DFT results

Pd$_2$OCl$_2$ (I4$_1$/amd) by r2SCAN meta-GGA -> a 6.368 Å, c-axis lattice parameter 9.885 Å, mass density 4.967 g cm⁻³, avg. NN distance r$_{NN}$ 2.144 Å, mean Pd–neighbor distance (2 nearest neighbors) 2.015 Å; vs experiment: a = 6.313, c = 9.872 Å
BaMgBi2O5 (Immm) by MACE-MPA-0 (machine-learned potential) -> ΔH$_f$ -1.95 eV atom⁻¹
HfSb (P2$_1$3) by DFT-LDA -> V/N 21.1 Å3/atom
Zr2VS4Te2, P substituting for Te (next to 2 V and 1 Zr) in a sheet, 1 in 6 by r2SCAN meta-GGA -> a 3.635 Å, unit cell dimension b 19.05 Å, vertical distance between the top and bottom atoms 3.853 Å, average distance from the impurity site to the 3 nearest atoms 2.410 Å, change in the in-plane area per atom -0.440 %
Al$_2$AgCuCo (Cmcm) by DFT (PBEsol) -> mass density 6.765 g cm⁻³, avg. NN distance r$_{NN}$ 2.636 Å, a 3.837 Å, unit cell dimension b 18.95 Å, c-axis lattice parameter 3.839 Å, mean Cu–neighbor distance (12 nearest neighbors) 2.677 Å
Hf2Co2Zn (Immm) by r2SCAN meta-GGA -> average DOS within approximately ±0.4 eV of the Fermi level 0.786 states/eV per atom
GaCu$_4$La (F-43m), Ni-on-Cu substitution, on 1 of 16 sublattice sites by optPBE-vdW -> substitutional energy -0.01 eV
ordered Mg$_{0.25}$Zn$_{0.75}$O (Pmc2$_1$), P-on-O substitution (site 3 of 4), on 1 of 16 sublattice sites by PBEsol+U -> calculated E$_{LUMO}$ − E$_{HOMO}$ 0.000 eV
AlInZnTe$_4$ (I-4), Hf-on-In substitution, on 1 of 5 sublattice sites by r2SCAN+D3(BJ) (remark: doubtful: it includes the strain energy of another functional's geometry) -> substitutional energy 0.64 eV
SnPb$_3$S$_4$ (010) (P2$_1$/m), 6.2 Å thick film by SCAN+rVV10 -> ionisation energy 4.73 eV
Cr$_2$Nb$_2$V$_3$ (C2/m) by DFT (PBEsol) -> V/N 13.7 Å3/atom
B1 ScS by DFT-LDA -> average DOS within approximately ±0.4 eV of the Fermi level 0.565 states/eV per atom
Al$_2$Fe$_3$Si (10-10) (P6$_3$/mmc), 12.4 Å thick film by DFT (PBEsol) -> calculated band-gap energy 0.00 eV
double perovskite ZrLa$_2$MgO$_6$ (010), 8.6 Å thick film by MACE-MPA-0 (machine-learned potential) -> E$_{surf}$ 1.04 J/m^2
Ga2GeO5 (Pnnm), Cr substituting for Ge, 1 in 4 by DFT (PBEsol) -> total magnetic moment per cell 2 μB, largest local spin magnetic moment μ$_{spin}$ 1.564 μB
GaInSSe (P2/m) by r2SCAN meta-GGA (remark: doubtful: it relaxed to a cell whose proportions differ from the given one's by over 8%; without LO-TO splitting) -> highest Γ-point phonon frequency 344 cm-1